First-principles data

KNaCdSiS2Se2 (space group P1) was studied in DFT-r2SCAN, where its harmonic average of the effective mass of holes over crystal directions equals 0.943 mₑ.